First-principles data

Within rev-vdW-DF2, Zr(N(CH3)2)3Cp adsorbed on Al-terminated D023-ZrAl3(110) is found to have a d(Zr_ads–Al_surf), shortest of 3.31 Å, a d(N_ads–Al_surf), shortest of 2.09 Å, a length of the longest Zr-N bond within the adsorbed species of 2.25 Å, a length of the longest C-N bond within the adsorbed species of 1.49 Å, a length of the longest Zr-C bond within the adsorbed species of 2.60 Å and a longest C-C bond length in the adsorbate of 1.42 Å.